Crystal & Space group & Theory & Remark & Energy of mixing from TiSi and HfSi in the Cmcm structure [meV/atom] \\
\hline
HfTiSi2 & C2 & AM05 & doubtful: it includes the strain energy of another functional's geometry & 26.25 \\